| Formula | Symmetry | Theory | Result | experiment |
|---|---|---|---|---|
| HoI<sub>2</sub>Cl | C2/m, monoclinic | r2SCAN+rVV10 shifted to the HSE06 gap | refractive index (589 nm, 46° from c) 1.98; refractive index n<sub>b</sub> at 589 nm 2.00; n (λ = 589 nm, E at 27° to a) 2.09 | - |
| scandium sesquiselenide | R-3c, rhombohedral | r²SCAN | computed VBM–CBM gap 1.4 eV | Sc2Se3 (Fddd): band gap = 2.13 eV |